First-principles data

Compound, Space group, Method, Remark, Result
GaNbS2, P-6m2, r²SCAN, -, reflectance (λ = 450 nm) 45 %; reflectance (λ = 550 nm) 46 %; reflectance (λ = 633 nm) 45 %; reflectance (λ = 650 nm) 45 %
C15H19NO2S, P-1, r²SCAN + SOC, -, hole-band spin splitting 0.00 meV; valence-band spin-splitting constant 0.00 eV Å; conduction-band spin splitting 0.00 meV; conduction-band spin-splitting constant α 0.00 eV Å
VSe2, P63/mmc, r²SCAN+rVV10, -, mean net atomic charge of V from Bader analysis 1.38 e; mean net atomic charge of Se from Bader analysis -0.69 e
monoclinic Cl8Fe2Ga, Cm, r²SCAN+U+rVV10, -, saturation magnetization 0.38 T
orthorhombic TaZn, Cmme, r²SCAN, -, avg. Bader vol. (Ta) 17.1 Å3; avg. Bader vol. (Zn) 15.0 Å3
YPd2Ga3, Cmcm, r²SCAN, -, reflectance (λ = 450 nm) 50 %; reflectance (λ = 550 nm) 50 %; reflectance (λ = 633 nm) 55 %; reflectance (λ = 650 nm) 55 %
tetragonal Cu4Sc5Ti, P4/mmm, r²SCAN, -, plasma energy 3.35 eV; √⟨v_F²⟩ 3.17 ×10⁵ m/s; ρ·λ 15.4 ×10⁻¹⁶ Ω m²; min. plasma freq. 2.10 eV; largest principal plasma frequency 3.83 eV; resistivity scaling figure of merit ρλ for the best axis 12.5 ×10⁻¹⁶ Ω m²
triclinic C17H12N2, P-1, r²SCAN+rVV10, -, formation energy per atom 0.06 eV per atom
monoclinic CdNa2PuS4, P2/m, r²SCAN, -, magnetic moment per atom 0.00 μB/atom
CH3CeO7S, P43, HSE06, -, calculated direct gap Eg^dir 4.66 eV
tetragonal Ru2Si2Tm, I4/mmm, r²SCAN, -, interband imaginary permittivity ε″ at 3 eV 9.9; interband imaginary permittivity ε″ at 5 eV 8.6
Y3Au4Zn4, Immm, r²SCAN, -, cell volume per atom 20.0 Å³ per atom
orthorhombic Cs2PtSb2, Cmcm, r²SCAN+rVV10, -, Pugh's ratio B/G 2.29; longitudinal sound velocity 2.20 km s⁻¹; shear-wave speed cs 1.16 km s⁻¹; average acoustic velocity 1.29 km s⁻¹; θ_Debye 114 K; minimum phonon thermal conductivity 0.22 W/(m·K)
LiGdSi, P-62m, r²SCAN, -, nearest-neighbour bond length d(Li–Si) 2.69 Å; nearest-neighbour bond length d(Gd–Si) 3.00 Å
monoclinic C20H30Se, C2, r²SCAN+rVV10, -, avg. Bader vol. (C) 8.9 Å3; avg. Bader vol. (H) 7.1 Å3; avg. Bader vol. (Se) 32.7 Å3
SrIr, Cmcm, r²SCAN, -, reflectance (λ = 450 nm) 38 %; reflectance (λ = 550 nm) 40 %; reflectance (λ = 633 nm) 35 %; reflectance (λ = 650 nm) 34 %
monoclinic CrInTe4, C2/m, r²SCAN+rVV10, -, DOS(EF) 0.54 per eV per atom
monoclinic Cl6ErNa3, P21/c, r²SCAN+rVV10, -, electron mass 14° off the [10−1] direction 4.0 m0; electron mass 22° off the [101] direction 8.0 m0; electron mass parallel to the b-axis 9.8 m0
FrCoTiOF5, Imma, r²SCAN+U, -, a-axis electron effective mass 0.68 m0; c-axis electron effective mass 44 m0
trigonal AcGeMoO6, P312, r²SCAN+U, -, mean net atomic charge of Ac from Bader analysis 2.43 e; mean net atomic charge of Ge from Bader analysis 2.53 e; mean net atomic charge of Mo from Bader analysis 2.66 e; mean net atomic charge of O from Bader analysis -1.27 e
triclinic C13H14N2O3S, P-1, r²SCAN+rVV10, -, per-atom electron population of the occupied C(2p) states 2.6; occupied C 2p band center relative to the valence band maximum -5.26 eV; per-atom electron population of the occupied H(1s) states 0.6; occupied H 1s band center relative to the valence band maximum -5.96 eV; per-atom electron population of the occupied O(2p) states 4.5; occupied O 2p band center relative to the valence band maximum -4.59 eV
hexagonal GaGe5Mn6Y, P-6m2, r²SCAN, -, DOS(EF) 0.55 per eV per atom
orthorhombic ScZn2Zr2, Cmcm, r²SCAN, -, avg. Im ε_inter for λ from 800 to 2500 nm 37
Nb12InAl3, Pmmm, r²SCAN, -, avg. Im ε_inter for λ from 800 to 2500 nm 48
triclinic Al3Ga2Zn2, P-1, r²SCAN, -, Ga quadrupolar coupling constant CQ (absolute value) 6.00 MHz; highest-frequency Ga NQR line 3.42 MHz
orthorhombic CeCsS3Zn, Cmcm, r²SCAN+rVV10, -, per-atom electron population of the occupied Cs(5p) states 6.0; occupied Cs 5p band center relative to the valence band maximum -9.30 eV; per-atom electron population of the occupied Ce(5d) states 1.8; per-atom electron population of the occupied Ce(4f) states 1.3; occupied Ce 4f band center relative to the valence band maximum -0.35 eV; per-atom electron population of the occupied Zn(3d) states 10
monoclinic ordered In0.5Ga0.5F2, C2/m, r²SCAN, -, volumetric mass density 4.97 g/cm³
triclinic C15H15NO3S, P-1, r²SCAN+rVV10, -, formation energy per atom -0.19 eV per atom
tetragonal Ca2NPtRh, P4/mmm, r²SCAN, -, CIELAB lightness 82; CIELAB a* 1; CIELAB b* 8; C* (CIELAB color) 8
orthorhombic CuEuSn2, Cmcm, r²SCAN, -, per-atom electron population of the occupied Eu(5d) states 1.7; occupied Eu 5d band centre relative to EF -2.90 eV; per-atom electron population of the occupied Eu(4f) states 6.9; occupied Eu 4f band centre relative to EF -0.34 eV; per-atom electron population of the occupied Cu(3d) states 9.7; occupied Cu 3d band centre relative to EF -3.45 eV
orthorhombic AgNi3Y4, Pmm2, r²SCAN, "metallic, and in good metals electrons carry most of the heat", Pugh's ratio B/G 3.41; longitudinal sound velocity 4.16 km s⁻¹; shear-wave speed cs 1.91 km s⁻¹; average acoustic velocity 2.15 km s⁻¹; θ_Debye 231 K; minimum phonon thermal conductivity 0.58 W/(m·K)
orthorhombic Ag5Ba2In4, Fmmm, r²SCAN, -, mean net atomic charge of Ba from Bader analysis 1.26 e; mean net atomic charge of Ag from Bader analysis -0.47 e; mean net atomic charge of In from Bader analysis -0.04 e